Calculated properties

| crystal | symmetry | case | method | calculated minimum direct energy gap [eV] |
|---|---|---|---|---|
| GeSc2Se4 | Fd-3m | - | DSH | 1.399 |
| NaSe2Tl | R-3m | lattice fixed to that of NaTlS2 | HSE06 | 0.981 |
| Ge2PbSi8Sn | P1 | ε_biax = -1.2% in the (010) plane | TASK | 1.082 |
| CdSiF6 | R-3 | - | vdW-DF3-opt1 | 5.111 |